DFT results

gaseous NbCl4(OtBu)⁻, doublet, anion of: (tert-butoxo)tetrachloroniobium
functional: ωB97X-D3(BJ)
Hirshfeld charge q(Nb): 0.62 e
least positive Hirshfeld partial charge among the chlorine atoms: -0.40 e
most positive Hirshfeld charge on a single Cl atom: -0.32 e
total Hirshfeld charge of the OC(CH₃)₃ fragment: -0.20 e
Nb Hirshfeld spin population: 0.81
lowest spin population on an individual chlorine atom from Hirshfeld analysis: 0.04

gaseous Nb(tBu)Cl4⁺, doublet, in loosely held pieces, cation of: (tert-butyl)tetrachloroniobium
functional: ωB97X-D3(BJ)
Hirshfeld charge q(Nb): 0.69 e
least positive Hirshfeld partial charge among the chlorine atoms: -0.18 e
most positive Hirshfeld charge on a single Cl atom: -0.11 e
Nb Hirshfeld spin population: 0.79
lowest spin population on an individual chlorine atom from Hirshfeld analysis: 0.03
highest Hirshfeld-partitioned spin population at a single Cl center: 0.08

gaseous NbCl5(NMe3)⁻, doublet, anion of: pentachloro(trimethylamine)niobium
functional: ωB97X-D3(BJ)
Hirshfeld charge q(Nb): 0.57 e
least positive Hirshfeld partial charge among the chlorine atoms: -0.36 e
most positive Hirshfeld charge on a single Cl atom: -0.27 e
Hirshfeld charge on the trimethylamine ligand: -0.02 e
Nb Hirshfeld spin population: 0.81
lowest spin population on an individual chlorine atom from Hirshfeld analysis: 0.00

gaseous NbF4(NEtMe), name: (ethylmethylamido)tetrafluoroniobium
functional: ωB97X-D3(BJ)
Hirshfeld charge q(Nb): 1.02 e
least positive Hirshfeld partial charge among the fluorine atoms: -0.28 e
most positive Hirshfeld charge on a single F atom: -0.27 e
stockholder (Hirshfeld) charge on the ethyl(methyl)amido ligand: 0.07 e